First-principles data

formula	symmetry	case	method	calculated bandgap energy [eV]
MoZn3(111) surface	Pm-3m, #221	8.8 Å film	HSE06 hybrid DFT	0.0
BaZn2Al(11-20) surface	R3m, #160	4.3 Å film	HSE06 hybrid DFT	0.0